At the r2SCAN level, Ba3NF3(0 1 0) (space group P21/m) (8.0 Å slab) shows an EA of 0.91 eV. According to HSE06, intermetallic Ta2Al(1 0 1) (space group I4/mcm) (17.8 Å slab) has a theoretical VBM–CBM gap of 0.00 eV. Experimentally, bulk Ta2Al (P42/mnm) has a band gap of 0 eV (metallic, no gap). According to optPBE-vdW, ordered Mg0.2Hg0.8O (space group I4/m) has a formation energy per atom of -0.76 eV per atom. At the LDA level, ordered Ga0.5Al0.5P(0 0 1) (space group P2/m) (6.5 Å slab) shows an EA of 3.44 eV. At the PBEsol level, ordered Hf0.5Zr0.5Ge (space group Pmc21) shows a mean density of states in a window of roughly ±0.2 eV centred on EF of 0.208 states/eV per atom, a Hill shear modulus of 77.22 GPa, a Young's modulus (Voigt–Reuss–Hill average) of 195.3 GPa, a Poisson's ratio (Hill) of 0.265, a longitudinal sound velocity vl (polycrystalline) of 5.031 km s⁻¹ and a speed of sound (shear waves, polycrystal) of 2.846 km s⁻¹. At the PET-OMat-S (machine-learned potential) level, the (0 0 1) facet of niobium nickel germanide NbNiGe (space group I4/mmm) (6.4 Å slab) shows an E_surf of 1.87 J/m2. At the LAK level, substitutional Pb on the Sb site (Pb(Sb)) in Heusler MgNi2Sb (substituted fraction x = 1/8) (remark: doubtful: it includes the strain energy of another functional's geometry) shows a substitutional energy of 1.14 eV. At the PBEsol level, intermetallic YAu6Al (space group C2/m) shows a mean density of states in a window of roughly ±0.4 eV centred on EF of 0.312 states/eV per atom. According to r2SCAN, the (11-20) facet of tantalum niobium tungsten carbide Ta2NbWC2 (space group P3m1) (9.3 Å slab) has a theoretical VBM–CBM gap of 0.00 eV. At the PBEsol level, substitutional Cl on the P site (Cl(P)) in MnFe4B2P (space group Fmmm) (substituted fraction x = 1/4) shows a substitutional energy of 4.12 eV. At the PBEsol level, the neutral As vacancy (V(As)) in GaAl2As2Sb (space group Imm2) (30-atom supercell, elemental reference states) shows a defect formation energy of 3.56 eV. According to HSE06, the (010) surface of HfZr4CN4 (space group Imm2) (6.8 Å film) (remark: doubtful) has a mean density of states in a window of roughly ±0.2 eV centred on EF of 0.179 states/eV per atom.